First-principles data

V₅S₂ [I4/mmm, tetragonal]
functional: HSE06+D3(BJ)
volume: 12.6 Å³ per atom